formula & space group & system & theory & remark & result & experimental value \\
\hline
Ta$_3$AlC$_2$ & P6$_3$/mmc & Si$_{\mathrm{C}}$, 1 in every 16 substituted & HSE06 & - & substitutional energy 4.35 eV & - \\
CaCuO$_2$ & Cmmm & (110) surface, 18.9 Å thin film & r2SCAN & - & workfunction 5.78 eV & - \\
cubic barium fluoride & - & (110) surface, 4.3 Å thin film & r2SCAN & - & surface formation energy 0.46 J m⁻² & BaF2 (Fm-3m): surface energy 0.28 J/m² (experimental) \\
SnMoS4 & Cm & - & optB88-vdW & - & calculated energy gap 0.00 eV & - \\
MnFe$_2$C & P2$_1$/c & - & r2SCAN & doubtful: it includes the strain energy of another functional's geometry & alloy formation enthalpy from the Pnma parent compounds Mn$_3$C and Fe$_3$C 60.24 meV per atom & - \\
In$_2$SbTe & P4/mmm & (110) surface, 9.1 Å thin film & PBEsol & - & N(E) within ~0.2 eV of E$_F$ 0.366 states/eV per atom & - \\
InGa$_4$N$_2$As$_3$ & R3m & (11$\bar{2}$0) surface, 3.7 Å thin film & HSE06 & - & calculated energy gap 2.55 eV & - \\
PtAg$_3$ & - & (010) surface slab, slab thickness ca. 8 Å, Miller indices {110} in the underlying cubic lattice, Cu substitution at the outermost Ag positions & r2SCAN & - & workfunction 4.68 eV & - \\
Pd5InGe & P4/mmm & Au substituting for Pd (12-fold site), 1 in 20 & r2SCAN & - & substitutional energy 0.12 eV & - \\
ordered Si$_{0.5}$Ge$_{0.5}$ & R3 & Sb$_{\mathrm{Ge}}$ (next to 2 Ge and 2 Si), 1 in every 16 substituted & optB88-vdW & - & calculated E$_{LUMO}$ − E$_{HOMO}$ 0.000 eV & - \\
CdZnSSe & Pm & (010) surface, 6.0 Å thin film & MACE-MPA-0 (machine-learned potential) & - & surface formation energy 0.28 J m⁻² & - \\
1T-niobium ditelluride & - & Pb$_{\mathrm{Nb}}$, 25% Pb-doped & r2SCAN+D3(BJ) & - & a-axis lattice constant 3.959 Å; unit cell dimension c 6.506 Å; average of the 6 shortest interatomic distances from the doping site 3.023 Å; change in cell volume per atom 9.303 % & - \\
Hf$_2$TiGe$_2$ & P4/mbm & - & LDA & doubtful: it includes the strain energy of another functional's geometry & formation energy per atom -0.74 eV atom⁻¹ & - \\
CrPd$_4$Au$_4$ & I4/mmm & - & HSEsol & not the ground state & calculated energy gap 0.00 eV & - \\
HfTeSe4 & C2/m & - & TASK & - & calculated energy gap 1.17 eV & - \\
UPt$_3$ & P6$_3$/mmc & - & r2SCAN-L & - & N(E) within ~0.2 eV of E$_F$ 1.043 states/eV per atom; spin polarisation in the vicinity of the Fermi level 78.12 %; maximum local spin moment 1.751 μ_B & ordered moment 0.02 μB (MgCd3 type, for U, approximate value, neutron diffraction) \\